DFT results

formula; space group; system; functional; remark; result; observed
intermetallic LaPd2Ga3; P6/mmm, #191; Ga(Pd)^{×} defect, 36-atom cell, μ_i = μ_i(pure element); PBEsol; -; formation enthalpy 1.05 eV; -
Pb3ZrTi2O9 (lead zirconium titanium oxide); Cmm2, #35; Ta(Ti) defect, substitution level 1/4; r2SCAN; -; "computed widest gap in the density of states around E_F 2.799 eV; computed gap between the highest occupied and lowest unoccupied levels 0.000 eV"; -
ZrSn2PtSe8 (zirconium tin platinum selenide); P2/m, #10; -; LDA; doubtful: the gap is so narrow that the bands may be crossed or inverted; computed E_g (direct) 0.365 eV; -
3R-WS2; -; atomically thin sheet, 1L; MACE-MPA-0 (machine-learned potential); doubtful: it includes the strain energy of another functional's geometry; formation enthalpy -0.83 eV/atom; -
Al7InP6As2; C2, #5; -; PBE; -; "m_h* (harmonic average over directions) 0.308 m_e; polycrystalline shear modulus in the Voigt-Reuss-Hill approximation 42.88 GPa; VRH Young's modulus 108.2 GPa; highest zone-center phonon frequency of the computed cell 438.5 cm-1; In4P3As–Al4P3As mixing energy (I212121 endmembers as reference) 7.045 meV per atom"; -
monoclinic ZrO2; -; Nb(Zr) defect, substitution level 1/8; PBEsol; -; substitutional energy 3.19 eV; -
corundum-type In2O3; R-3c, #167; -; SCAN; -; computed E_g 1.67 eV; optical gap 3.7 eV (corundum (α))
TaNbO5 (tantalum niobium oxide); Pm, #6; V(Nb)^{×} defect, 28-atom cell, μ_i = μ_i(pure element); LDA; -; formation enthalpy 16.24 eV; -
CaB2SnO6; R-3, #148; -; HSE06@PBE; -; computed E_g 5.81 eV; -
C; -; atomically thin sheet; PBE; -; "lattice constant a 2.468 Å; average distance from each atom to its closest neighbor 1.425 Å; distance between the outermost atomic planes 0.000 Å; average bond length from C to its 3 closest atoms 1.425 Å"; -
Ni6GaSi; P4/mmm; Cu substituting for Ni (next to 4 Ga and 8 Ni), 1 in 24; PBEsol; doubtful; "DOS within ~0.4 eV of E_F 0.667 states/eV per atom; spin polarization P close to the Fermi level -10.54 %"; -
HfWN2 (hafnium tungsten nitride); P-6m2, #187; O(N) defect, substitution level 1/18; PBE; -; "lattice constant a 2.976 Å; lattice constant c 5.730 Å; mean dopant–neighbour distance over the 7 closest atoms 2.353 Å; relative variation of the volume per atom 0.290 %"; -